First-principles data

Calculations on ordered W0.8Mo0.2N (P-6m2) with rev-vdW-DF2 yield an electronic DOS in a window of about ±0.4 eV centered on the Fermi energy of 0.548 states/eV per atom.
With PBE, we obtain for the (10-10) surface of wurtzite BP (P63mc) (5.5 Å film) a γ_surf of 1.42 J/m2.
With PBEsol, we obtain for Li substituting for Ru in Heusler TiRu2Al (Fm-3m) (1 in 16) a lattice parameter a of 6.027 Å, an average distance from the impurity site to the 8 nearest atoms of 2.646 Å and a relative change in volume per atom of 0.162 %.
With r2SCAN, we obtain for HfWO5 (Pm) (remark: doubtful: the average over energy may be far from the value at the Fermi level itself, and can even change the other way) an electronic DOS in a window of about ±0.4 eV centered on the Fermi energy of 0.004 states/eV per atom.
With PBEsol, we obtain for a (11-20)-oriented TiMoN2 surface (P-6m2) (7.0 Å slab) an electronic DOS in a window of about ±0.2 eV centered on the Fermi energy of 0.649 states/eV per atom.
With PBE, we obtain for a film, in (11-20) orientation, of CaSi2 (approximately 10 Å thick) a lattice parameter a of 4.936 Å, a cell length b of 6.738 Å, an average nearest-neighbour interatomic distance of 2.631 Å and a height difference Δz between the highest and lowest atoms of 8.219 Å.
With PBEsol, we obtain for a neutral Se-on-Te antisite (site 1 of 2) in a sheet of ordered AlTe0.5Se0.125S0.375 (32-atom host supercell, chemical potentials taken from the elemental phases) a defect formation enthalpy ΔH_f of -0.98 eV.
Calculations on a (100)-oriented Al4N3F3 surface (C2) (4.1 Å slab) with PBEsol yield a calculated lowest direct bandgap of 0.641 eV.
Calculations on In substituting for Ge (site 2 of 6) in Ge3Si (P3m1) (1 in 24) with PBE yield a calculated energy of the lowest unoccupied state relative to the highest occupied state of 0.000 eV.
Calculations on a sheet of As2Te3 (C2/m) (3 layers) with PBE+D3(BJ) yield an average nearest-neighbour interatomic distance of 2.744 Å, a height difference Δz between the highest and lowest atoms of 20.25 Å and an avg. interlayer spacing of 7.016 Å.
With PBE+D3(BJ), we obtain for ordered InTe0.25Se0.5S0.25 (Pm) a CBM effective mass of 0.09 m0.
With PBEsol, we obtain for the (101) surface of AgO (P42/mmc) (5.6 Å film) an electronic DOS in a window of about ±0.2 eV centered on the Fermi energy of 0.440 states/eV per atom.
With HSEsol, we obtain for scheelite SrWO4 a calculated largest gap near E_F of 5.899 eV and a calculated energy of the lowest unoccupied state relative to the highest occupied state of 5.899 eV.
With PBEsol, we obtain for Cs4Sn3PbF12 (Im-3m) a theoretical density of 5.189 g/cm^3, an average nearest-neighbour interatomic distance of 2.546 Å, a lattice parameter a of 9.460 Å, an average nearest-neighbor distance around Pb (CN = 6) of 2.404 Å and an average nearest-neighbor distance around Sn (CN = 6) of 2.352 Å.
With PBE, we obtain for a (11-20)-oriented FePtNi2 surface (P-6m2) (6.6 Å slab) a magnetic moment per atom of 1.16 μB per atom.
Calculations on In substituting for Ni in Ni (Fm-3m) (3.7% In) with LDA (remark: doubtful) yield a total spin magnetic moment of the cell of 14.86 μ_B.